* Al- and Ta-codoped o-ZrO2 (Pca2₁), Al at 6.25% and Ta at 6.25% of the cation sublattice, (001) film, ε_xx = ε_yy = -2%, single SQS cell (Zr28Al2Ta2O64): r2SCAN+rVV10 (remark: not checked against measurements) mean static permittivity (at fixed strain) 23.7, static permittivity normal to the film (at fixed strain) 26.9, mean optical permittivity 5.02, static permittivity along the long axis a (at fixed strain) 20.0, static permittivity along b (at fixed strain) 24.2, static permittivity along the polar axis c (at fixed strain) 26.9
* gas-phase reaction TeI2 → TeI + I: a collision-limit estimate on CCSD(T)//PBE0-D3(BJ) (remark: not checked against measurements; spin-orbit coupling is treated only roughly) log10 of an upper bound on the high-pressure rate constant in s⁻¹ (200 °C) -0.4, log10 of an upper bound on the high-pressure rate constant in s⁻¹ (300 °C) 2.4, log10 of an upper bound on the high-pressure rate constant in s⁻¹ (400 °C) 4.3
* one Ni-for-Si substitution 5.1 Å deep in PtSi(011) with Si termination, indices refer to a cell with b < a < c: BEEF-vdW on rescaled rev-vdW-DF2 geometries (remark: the same calculation in rev-vdW-DF2 missed its lab check on pure metals) substitution energy (Ni taken from ferromagnetic solid Ni, Si returned to solid Si) 0.81 eV
* clean (2 × 1) Si(001) surface, band of the Si-H stretch of SiH bonded to two Cl and Ge (one mode per cell) at the reacting site after the step SiH2Cl2(g) → SiHCl2* + H* (at the two atoms of one dimer (bare Si and bare Ge)), cell area 2.4 nm²: rev-vdW-DF2 (remark: not checked against measurements; the product may have lower forms) infrared intensity (per cell, field normal to the surface) 0.3 km/mol
* isolated neutral Si–In atom pair, lowest electronic state found, classical scattering, repulsive part of the potential, vs. center-of-mass energy: scalar-relativistic PBE0 (remark: not checked against measurements) momentum-transfer cross section (at 100 eV) 3.83 Å², momentum-transfer cross section (at 300 eV) 2.34 Å², momentum-transfer cross section (at 1000 eV) 1.21 Å², momentum-transfer cross section (at 3000 eV) 0.575 Å²
* Zr(NEtMe)4 adsorbed on bare Ge(100), with buckled dimers (p(2×2)), associative (non-dissociative) adsorption at 0.39 nm⁻²: r2SCAN+rVV10 shortest bond from adsorbate Zr to surface Ge 2.94 Å, shortest bond from adsorbate N to surface Ge 2.00 Å, largest change in Zr-N bond length on adsorption 0.293 Å, largest change in C-N bond length on adsorption 0.042 Å, largest change in C-H bond length on adsorption -0.014 Å
* amorphous Ga-Zn-O with Ga:Zn = 1:1, Ga atom (neighbours O at 1.81, 1.85, 1.91 and 1.94 Å; nearest metal Ga at 2.87 Å; 3.19 Å from the defect) at interstitial H (charge 0; as H on metal; nearest metals Zn at 1.8 Å, Zn at 1.9 Å, Ga at 2.5 Å, Ga at 3.2 Å and Zn at 3.5 Å): LAK on r2SCAN geometries (remark: a learned potential made the glass; the structure isn't a minimum in HSE06; the isotropic part lacks core polarization; this form is never the stable one in HSE06) isotropic ⁶⁹Ga hyperfine coupling -31.5 MHz, principal ⁶⁹Ga hyperfine value (smallest in size) -30.0 MHz, principal ⁶⁹Ga hyperfine value (middle in size) -31.8 MHz, principal ⁶⁹Ga hyperfine value (largest in size) -32.6 MHz
* a free-standing (001) film of 6 cation layers cut from polar orthorhombic (Pca21) ZrO2, polar axis c, 1×2 cell, with 2 × (OH⁻ added on the positive face and H⁺ added on the negative face) per 53 Å² cell: r2SCAN on r2SCAN+rVV10 geometries (remark: not checked against measurements; sensitive to the arrangement of H) vacuum level at the polarization's positive face minus that at its negative face 0.90 eV
* reaction cyclo[CH(SiI3)CHCHCHCH]* → (Cp)* + SiI3* on Si-terminated NbSi2(10-12): RPBE//rev-vdW-DF2 energy of the transition state relative to the gas-phase reactant 0.98 eV
* alpha-AlF3 (space group R-3c), substitutional Be on the Al site: DD-RSH-CAM distance from the Be atom to its nearest neighbour, F (charge -1) 1.74 Å, displacement of the Be atom from the lattice site (charge -1) 0.01 Å
* Ru(0001) surface with a 1/4 ML p(2×2) oxygen adlayer in hcp hollow sites, surface Ru atom (bonded to 9 Ru, and to Cl of the adsorbate; 1.2 Å below the adsorbate-free surface's top heavy atom) beside intact adsorbed HCl, coverage = 0.99/nm2: PBEsol ΔSCF on r2SCAN+rVV10 geometries (remark: at best metastable, as a reacted form is lower) core-level Ru 3d5/2 binding energy (from the Fermi level, calibrated to one measured line) 279.66 eV, core-level Ru 3d5/2 binding-energy shift (relative to the substrate's own line) -0.33 eV
* Mo(110)-(2×1) with 0.5 ML of O in threefold hollow sites, N atom (in C6H18HfN3; bonded to 2 C and Hf; one of 2 alike) of reacted Hf(NMe2)4 (split into C6H18HfN3 (on Mo and O) and C2H6N (on Mo)), coverage = 0.89/nm2: RPBE ΔSCF on r2SCAN+rVV10 geometries (remark: its lab check passed, but had no case like this; other products may be lower; the hole is probably overscreened in this small cell) core-level N 1s binding energy (from the Fermi level, calibrated to one measured line) 397.97 eV
* In- and Nb-codoped o-Hf0.5Zr0.5O2 (Pca2₁), In at 12.5% and Nb at 12.5% of the cation sublattice, no applied stress, one quasirandom Hf12Zr12In4Nb4O64 supercell, lowest-energy route found for polarity inversion of 32 f.u., path unconstrained: r2SCAN+rVV10 volume per cation site (at the transition state) 33.70 Å³, calculated band gap (at the transition state) 3.65 eV
* a-HfO2 with an OH site density of 6.7 sites/nm², reaction [C4H10N]* + HfCp(NMe2)3 → NMe2* + [C4H10N]Hf(C5H5)(NMe2)2 (HfCp(NMe2)3 = (cyclopentadienyl)tris(dimethylamido)hafnium) at a full inhibitor layer of butylamine (bound by BuNH2 + OH* → C4H10N* + H2O; 4.2 per nm²), less one molecule per cell,, lateral cell area 1.19 nm², under 10 Pa of gas: transition-state theory on rev-vdW-DF2//r2SCAN+rVV10 (remark: not checked against measurements; from a constrained structure, not a true saddle; one patch of a glass that a learned potential made; the constraint may raise the top; with estimated vibrations) Arrhenius activation energy of the reaction from the adsorbed state (250 °C) 1.46 eV, log10 of the rate constant of the reaction from the adsorbed state in s⁻¹ (250 °C) -6.0, log10 of the reaction probability per collision (250 °C) -19.2
* scandium rhodium carbide Sc3RhC4 (space group C2/m), structure optimized with r2SCAN, axes chosen so that b > a > c: HSE06 + Boltzmann transport with a constant relaxation time (remark: the same calculation in r2SCAN missed its lab check on Hall coefficients for a constant mean free path; so anisotropic that a polycrystal's value can lie far from the mean) ordinary weak-field Hall coefficient at 295 K (negative if electron-like) (averaged over directions) 14.7 ×10⁻¹⁰ m³/C
* indium gallium zinc oxide InGaZnO4 (space group P2/m), substitutional Hg on the Ga site, Ga and Zn ordered in rows, charge -1, atom: Ga with 5 O at 1.88 to 1.97 Å, 3.2 Å from the defect: HSE06 ΔSCF on r2SCAN geometries (remark: such values missed their lab check, which had only other elements) core-level Ga 2p binding-energy shift (relative to the perfect crystal) -0.65 eV
* rupture of the Ge–H bond of the Ge model cluster GeH(GeH3)2–H by NH3(aq), with 3 extra water molecules treated explicitly, 1 mol L⁻¹ etchant, direct pathway involving no adduct: ωB97M-V/SMD//B3LYP-D4 (remark: this method missed its lab check; the change with temperature is unreliable; ωB97M-V's barriers for Ge and SiGe are far above those from measured etch rates) Gibbs energy barrier at 80 °C (largest rise from the reactants or any minimum reached first) 185.1 kJ/mol, log10 of the Eyring rate per bond in s⁻¹ (80 °C, 1 mol/L of etchant) -14.5
* cleavage of free BClI⁺ into BI and Cl with the charge retained on the Cl fragment: ωB97M-V//ωB97X-D3(BJ) (remark: not checked against measurements) dissociation energy at 0 K 9.73 eV
* O vacancy near the interface of HfO2/SiO2 on the Si(110) substrate, 2.9 Å from interface 2 (first SiO2/HfO2 interface), on the a-HfO2 side, 4 Hf in the site's coordination shell: r²SCAN (remark: one site in one model; one charge is only metastable; the glass itself may hold the carrier; a nearby site is lower; a lower state of another sort isn't counted; the same calculation in HSE06 missed its lab check) transition level above valence band of Si (+1/0) 0.84 eV
* the gas-phase dissociative ionization e⁻ + Ge(SH)4 → Ge(SH)3⁺ + SH + 2 e⁻: PBE0-D3(BJ)//ωB97X-D3(BJ) (remark: not checked against measurements) thermochemical threshold energy at 0 K 10.06 eV
* gas-phase reaction [ZnMe(NEt2)]2 → 2 ZnMe(NEt2): a collision-limit estimate on r2SCAN-D4//PBE0-D3(BJ) (remark: not checked against measurements) log10 of an upper bound on the high-pressure rate constant in s⁻¹ (200 °C) 7.4, log10 of an upper bound on the high-pressure rate constant in s⁻¹ (300 °C) 9.5, log10 of an upper bound on the high-pressure rate constant in s⁻¹ (400 °C) 11.0
* reaction SiC* → C* + Si* on Al-terminated γ-TiAl(110): harmonic transition-state theory on r2SCAN+rVV10//rev-vdW-DF2 (remark: the same calculation in rev-vdW-DF2 missed its lab check on barriers; the slab's lower magnetic state isn't used) log10 of the forward rate constant in s⁻¹ (200 °C) 5.0, log10 of the forward rate constant in s⁻¹ (300 °C) 6.3, log10 of the forward rate constant in s⁻¹ (400 °C) 7.3, log10 of the backward rate constant in s⁻¹ (300 °C, per site at unit coverages) 10.5
* amorphous In-Ga-Zn oxide (In:Ga:Zn = 10:1:1), O atom (neighbours Ga at 1.86 Å (which has 4 O), In at 2.05 Å (5 O), In at 2.28 Å (6 O), In at 2.57 Å (6 O); 2.08 Å from the defect) at an O vacancy (charge +2; the missing O was bonded to 2 In and 1 Ga; nearest metals In at 2.0 Å, In at 2.2 Å, Ga at 2.3 Å, In at 3.6 Å and Zn at 3.8 Å), 1 eV broadening, energy scale calibrated to ZnO's measured peak: r2SCAN with a full core hole (remark: not checked against measurements; a learned potential made the glass; includes a lasting rearrangement of the glass) peak cross-section of the O K-edge absorption (1st of 3 peaks) 0.97 Mb, peak cross-section of the O K-edge absorption (2nd of 3 peaks) 0.75 Mb, peak cross-section of the O K-edge absorption (3rd of 3 peaks) 0.39 Mb
* amorphous In-Ga-Zn-O (In:Ga:Zn = 2:1:3), O atom (bonded to 2 In and 2 Zn; 2.75 Å from the defect) at an O vacancy (charge +2; the missing O was bonded to 2 In and 1 Zn; nearest metals Zn at 2.1 Å, In at 2.2 Å, In at 2.3 Å, In at 3.3 Å and Zn at 3.5 Å): r²SCAN (remark: such values missed their lab check; a learned potential made the glass) quadrupole coupling C_Q of ¹⁷O -1.52 MHz, field-gradient asymmetry η 0.21